Computed values

Within DFT-PBEsol, InAl2P3 (P3m1, no. 156) (on the lattice of GaAl2P3) is found to have an average nearest-neighbor distance of 2.331 Å and a ⟨d⟩ from the In site to its 4 NNs of 2.440 Å. Within DFT-PBEsol, HfVCSi (P4/mmm, no. 123) (on the lattice of HfZrCSi) is found to have an average nearest-neighbor distance of 2.496 Å and a ⟨d⟩ from the V site to its 6 NNs of 2.501 Å.